Computed values

Task: estimate the DFT-r2SCAN result for a Zn atom (bonded to 5 O; to 4 O without the defect; 2.72 Å from the defect) at interstitial H (charge -1; as a hydroxyl; nearest metals Zn at 2.5 Å, Zn at 2.7 Å, In at 2.8 Å, Zn at 2.8 Å and In at 3.1 Å) in amorphous In-Zn oxide (In:Zn = 1:2) (remark: such values missed their lab check; a learned potential made the glass; it may ionize in a larger cell; metals trap two of the electrons, and in HSE06 such forms are almost never as stable as charge +1; includes a lasting rearrangement of the glass).
Answer: zinc-67 quadrupolar coupling C_Q 23.7 MHz and quadrupole asymmetry parameter η 0.22